Simulation summary

SevenNet-l3i5 (machine-learned potential) run on gallium aluminum antimonide Ga2Al5Sb7 in R3m, rhombohedral finished: formation energy = -0.16 eV atom⁻¹
GGA-PBEsol run on Ti3NbAl2N2 in P3m1 finished: near-Fermi-level density of states (DOS, window half-width ≈ 0.2 eV) = 0.470 states/eV per atom
r²SCAN run on Li2RhGa in F-43m, +2.4% biaxial strain in the (001) plane (remark: doubtful) finished: E(ε) − E(0) = 5.099 meV per atom
r²SCAN run on titanium tantalum chromium nitride TiTaCr2N4 in Pmm2, orthorhombic, pressure: 4.5 GPa (remark: doubtful) finished: volume per atom = 9.5 A^3/atom
LDA run on UIr2Ge2 in I4/mmm (remark: not the ground state) finished: near-Fermi-level density of states (DOS, window half-width ≈ 0.2 eV) = 1.938 states/eV per atom, spin polarization ratio near the Fermi energy = 70.03 %, largest local magnetic moment (spin contribution) = 1.794 μB
PET-OMat-S (machine-learned potential) run on iron selenide Fe3Se2 in Cmcm, orthorhombic finished: lowest zone-center optical phonon frequency (negative if imaginary) = 62.42 cm-1
M06-SX run on Co-Au-Cu-Sn compound CoAuCu4Sn6 in P-3m1, trigonal, pressure: 20 GPa finished: computed electronic band gap = 0.00 eV
LDA run on Co-Ir-Ni-Al compound Co2Ir3NiAl6 in Pm, monoclinic finished: near-Fermi-level density of states (DOS, window half-width ≈ 0.4 eV) = 0.426 states/eV per atom, spin polarization ratio near the Fermi energy = 1.96 %, largest local magnetic moment (spin contribution) = 0.156 μB
OFR2 run on Ni-Au-Sn compound Ni2AuSn2 in P3m1, trigonal finished: near-Fermi-level density of states (DOS, window half-width ≈ 0.2 eV) = 0.401 states/eV per atom
vdW-DF-cx run on CaLa2MnO6 in R-3 finished: net magnetic moment μ = 0.30 Bohr magnetons per atom
r2SCAN+D3(BJ) run on hafnium zirconium selenide HfZr2Se6 in P-31c, trigonal finished: harmonic average of the effective mass of holes over crystal directions = 0.539 m_e
HSE run on Pd-Cu-In compound Pd3Cu2In2 in R-3m, rhombohedral, (0001)-plane biaxial strain: -0.5% finished: computed electronic band gap = 0.00 eV